Computed values

DFT-PBEsol gives monoclinic ordered Sc₀.₇₅Ga₀.₂₅N (C2/m, no. 12) an energy of formation of -1.55 eV per atom.

PET-OMat-S (machine-learned potential) predicts that orthorhombic Pd-Ag-Cu-Ga compound Pd₂Ag₃Cu₂Ga (Pmmm, no. 47) has a volume of 15.3 Å³ per atom.